Computed values

With PBEsol ΔSCF on r²SCAN+rVV10 geometries, we obtain for a Ga atom (in C2H6GaO; bonded to O and C, and to 2 O of the surface) of the adsorbed product of the step O-GaEt2* + H2O → O-GaEt(OH)* + C2H6 (earlier: GaEt3 binds at O-H and loses Et as C2H6) on In2O3(111) (bixbyite, hydroxylated, bridging OH: 3.4 nm⁻²) (at a coverage of 0.56/nm²) (remark: not checked against measurements; the product may have lower forms) a Ga 2p3/2 core-level binding-energy shift relative to Ga bonded to 3 C in gaseous GaEt3 of -1.31 eV.
With PBEsol ΔSCF on r²SCAN+rVV10 geometries, we obtain for a Ga atom (bonded to 3 C, and to O of the surface) of intact adsorbed GaMe3 on (-111)-oriented monoclinic ZrO2 after surface hydroxylation (4.5 × 10¹⁴ OH/cm² in bridging sites) (at a coverage of 0.75/nm²) (remark: not checked against measurements; a bond of the surface opens) a Ga 2p3/2 CLS (ref. Ga bound to 3 C in GaMe3 gas) of -2.50 eV.
Calculations on a surface Ga atom (bonded to 3 N, and to O of the adsorbate; level with the adsorbate-free surface's top heavy atom) beside intact adsorbed O2 on pristine GaN (10-10) facet (at a coverage of 1.01/nm²) with HSE06 ΔSCF on r²SCAN+rVV10 geometries (remark: its lab check passed, but had no case like this) yield a Ga 2p3/2 BE shift from the substrate signal of 0.54 eV.
Calculations on a surface Ga atom (bonded to 3 As, and to Cl of the adsorbate; 0.6 Å below the adsorbate-free surface's top heavy atom) beside intact adsorbed HfCl4 on pristine In0.5Ga0.5As (110) facet (at a coverage of 0.69/nm²) with PBEsol ΔSCF on r²SCAN+rVV10 geometries (remark: its lab check passed, but had no case like this; the alloy is an ordered stand-in) yield a Ga 2p3/2 BE shift from the substrate signal of 0.04 eV.
With HSE06 ΔSCF on r²SCAN+rVV10 geometries, we obtain for a surface Ga atom (bonded to 3 As, and to O of the adsorbate; 0.5 Å below the adsorbate-free surface's top heavy atom) beside reacted H2O2 (split into H2O (on Ga) and O (on As and Ga)) on bare GaAs(110) (coverage 0.74 per nm²) (remark: its lab check passed, but had no case like this; other products may be lower) a Ga 2p3/2 BE shift from the substrate signal of 0.10 eV.
With r²SCAN ΔSCF on r²SCAN+rVV10 geometries, we obtain for a Ga atom (in C2H6Ga; bonded to 2 C, and to 2 O of the surface) of the adsorbed product of the step O-H* + GaMe3 → O-GaMe2* + CH4 on (OH + H)/Ge(100)-(2×1) (one pair per dimer, all OH on one side of the row) (at a coverage of 0.78/nm²) (remark: not checked against measurements; the product may have lower forms) a Ga 2p3/2 CLS (ref. Ga bound to 3 C in GaMe3 gas) of -1.60 eV, an initial-state component of the Ga 2p3/2 core-level shift (CLS) with respect to Ga bonded to 3 C in the free GaMe3 molecule of -0.23 eV and a final-state (screening) contribution to the Ga 2p3/2 core-level shift relative to Ga bonded to 3 C in gaseous GaMe3 of -1.37 eV.